HSE06 with spin–orbit coupling gives B substituting for Si in the amorphous Ti0.50(Si,Ge)0.50 contact film on Si0.5Ge0.5 (site 4 with 3 Ti, 1 Ge and 2 Si neighbors, wide sample 9) an energy of segregation from the bulk of -0.44 eV and an electron injection barrier shift of 0.048 eV.